Simulation summary

r2SCAN on r2SCAN+rVV10 geometries gives a surface Mg atom (bonded to 5 O, and to F of the adsorbate; level with the adsorbate-free surface's top heavy atom; one of 3 alike) beside intact adsorbed hexafluorobutadiene on clean MgO(100) (coverage 0.71 × 10¹⁴ cm⁻²) (remark: at best metastable, as a reacted form is lower) a ground-state partial charge on Mg from Bader analysis of 1.68 e and a final-state partial charge on Mg from Bader analysis, including the charge of the core hole of 2.29 e.